Calculations on β-PbO [Pbcm] with r²SCAN yield a lowest optical vibration at Γ of 50 cm⁻¹ and a highest vibration at Γ, without the longitudinal shift of 458 cm⁻¹.
With PBEsol, fully quasi-harmonic, we obtain for GaNbScC [P6_3mc] a mean linear thermal expansion at 300 K in the full quasi-harmonic approximation by PBEsol of 7.5 10⁻⁶/K.
With GGA-PBEsol, we obtain for Lu4S5 [I4/m] a magnetic moment of 0.00 μB/atom.
Calculations on MoCsO2F3 [Imma] with HSE yield a calculated least direct gap of 5.31 eV, a density of 3.93 g/cm³ and an energy above competing phases of -51 meV/atom. When MoCsO2F3 (phase not stated) is measured, the density is 4.21 g/cm³ (X-ray density, powder X-ray diffraction).